Simulation summary

| formula | case | functional | remark | result |
|---|---|---|---|---|
| thermal ALD of Rh on Rh(100) from alternating pulses of (η5-C5H5)Rh(CO)2 and O2 | doses: 10 Pa for 2 s then 100 Pa for 10 s, with 5 s purges | a mean-field microkinetic model on r²SCAN+rVV10//rev-vdW-DF2 (worse than guessing on published processes) | this model missed its lab check; the precursor already loosens a ligand as it lands; the model has no sink for the precursor's carbon, so any that stays limits growth; saturation is unsure, as dense layers rebuild the surface; no growth of Rh, with solid RhO2 favoured; that may be false, as this functional puts deposition too far uphill | net areal density of Rh atoms added per cycle at 100 °C 0.00 atoms/nm² |
| RhSi thermal ALD with sequential [RhCl(PF3)2]2 and SiH3N(CH3)2 pulses on Si-terminated RhSi(011) (MnP-type cell with b < a < c) | doses: 10 Pa for 2 s then 100 Pa for 10 s, with 5 s purges | a mean-field microkinetic model on rev-vdW-DF2 (worse than guessing on published processes) | this model missed its lab check; growth from the precursor alone may be false; some by-products' volatility is assumed; saturation is unsure, as dense layers rebuild the surface; self-limited growth, with solid SiP favoured; not yet steady | net areal density of Rh atoms added per cycle at 300 °C 2.3 atoms/nm²; net areal density of Si atoms added per cycle at 300 °C 3.1 atoms/nm² |